Calculated properties

| Formula | Symmetry | System | Functional | Remark | Gallium-69 contact hyperfine constant [MHz] | Anisotropic part (A∥ − a_iso)/2 of the ⁶⁹Ga hyperfine interaction [MHz] |
|---|---|---|---|---|---|---|
| wurtzite GaN | P63mc | Mn on Ga's site next to Sc on Ga's site, charge 0, spin 2, about Cs symmetry, nucleus: Ga with 4 N at 1.94 to 1.96 Å, 3.12 Å from the atom with the most spin, mean of 2 alike | HSE06 | the isotropic part lacks core polarization | 9.91 | 0.72 |